DFT results

At the r2SCAN meta-GGA level, ZnInF3 [No. 221] shows a theoretical band gap of 2.98 eV.

According to PBE+D3, GaZrTaO6 [No. 102] has a volume of 11.6 Å³ per atom.

At the HSE06 hybrid DFT level, Ca2IrH5 [No. 107] shows a theoretical least direct gap of 1.59 eV.

According to DFT (PBE), BaCu2(11-20) surface [No. 191] has a surface energy of 0.62 J/m².

According to r2SCAN meta-GGA, ErRuSi [No. 62] (remark: 4f levels left out) has a theoretical band gap of 0.00 eV.

At the r2SCAN meta-GGA level, RbAu4Sn5 [No. 187] shows a density of 9.08 g/cm³, a cohesive energy of 3.25 eV/atom and a states at Fermi level of 0.324 per eV per atom.

According to r2SCAN meta-GGA, AcAlO3 [No. 221] has a density of 8.71 g/cm³, an energy above competing phases of -111 meV/atom and a cohesive energy of 6.72 eV/atom.

At the r2SCAN meta-GGA level, Pd8Sb3 [R-3c] shows a formation energy of -0.45 eV per atom.

According to r2SCAN meta-GGA, RbSmO2 [R-3m] has a density of 6.10 g/cm³ and an energy above competing phases of -111 meV/atom.

At the learned potential, on a structure that it relaxed and DFT didn't level, the (001) surface of MgIr3B2 [I-4m2] shows an adsorption energy of C by a learned potential, on a structure that it relaxed and DFT didn't of 3.69 eV, an adsorption energy of CH3 by a learned potential, on a structure that it relaxed and DFT didn't of 0.80 eV and an adsorption energy of C less that of CH3 by a learned potential, on a structure that it relaxed and DFT didn't of 2.89 eV.

According to HSE06 hybrid DFT, Sr2Pb2Ti3O10 [No. 42] has a theoretical band gap of 3.16 eV.

At the HSE06 hybrid DFT level, CsLaSeS [No. 156] shows a theoretical band gap of 3.17 eV.